First-principles data

LiAgRhF5 (C2/c) / r2SCAN meta-GGA / me* (DOS) 8.9 m₀ / effective density of states for electrons at T = 300 K 6.7e+20 cm^-3 / ΔE to next CB 0.76 eV / hole effective mass 5.6 m₀ / mh* (DOS) 13 m₀ / effective density of states in the valence band at 300 K 1.1e+21 cm^-3
NaZnGaBr4 (P21/m) / r2SCAN+rVV10 / me* (DOS) 1.0 m₀ / effective density of states for electrons at T = 300 K 2.7e+19 cm^-3 / ΔE to next CB 0.15 eV / hole effective mass 1.1 m₀ / mh* (DOS) 1.8 m₀ / effective density of states in the valence band at 300 K 5.9e+19 cm^-3